BaPtSn2 (Cmcm) | r²SCAN | B_0: 59 GPa
Co7Al (Fm-3m) | r²SCAN | cell volume per atom: 11.1 Å³ per atom
AgCd2AlTe4 (I-4) | HSE06+D3 | computed direct band gap: 1.83 eV | computed fundamental gap including spin–orbit effects: 1.57 eV | density: 5.77 g/cm3 | E_compound − E_competing phases: 5 meV atom⁻¹
Nb5Si3(310) slab (I4/mcm) | r²SCAN | work function φ: 4.02 eV
LiZn2BO4 (I-42m) | r²SCAN | shear modulus: 64 GPa | Young's modulus of elasticity: 169 GPa
K3PO4 (Pnma) | r²SCAN | formation energy from the elements: -2.39 eV per atom [lab value: formation enthalpy -1950.2 kJ/mol (298.15 K)]
Zr4GaPb2N2 (P3m1) | r²SCAN | cell volume per atom: 18.6 Å³ per atom
SrSiO3 (P2_12_12_1) | HSE06 | computed direct band gap: 6.71 eV
Ru3Ge (P63/mmc) | r²SCAN | cell volume per atom: 13.8 Å³ per atom
CaNi (P63/mmc) | r²SCAN+rVV10 (remark: the magnetic order is undecided) | magnetic moment per atom: 0.05 μB/atom
SnGeO4 (P-42_1m) | r²SCAN | magnetic moment per atom: 0.00 μB/atom
InBH4 (F-43m) | r²SCAN+rVV10 | density: 2.89 g/cm3 | E_compound − E_competing phases: 95 meV atom⁻¹ | cohesion energy: 3.02 eV per atom